## Rh6CrReAs8 (Cm)
DFT-r2SCAN results
remark: doubtful: it includes the strain energy of another functional's geometry
mixing enthalpy with respect to Pm Rh3ReAs4 and Pm Rh3CrAs4: -8.267 meV/atom